First-principles data

According to DFT (PBE), orthorhombic Cs<sub>2</sub>HgSn<sub>3</sub>Se<sub>8</sub> (P2<sub>1</sub>2<sub>1</sub>2<sub>1</sub>) has a calculated smallest direct gap of 1.20 eV. In the lab, it shows a band gap of 1.96 eV (orthorhombic). According to DFT (r2SCAN), epsilon-iron monosilicide (P2<sub>1</sub>3) has a length of lattice vector a of 4.442 angstrom. When it is measured, a = 4.476 Å (FeSi type (B20)).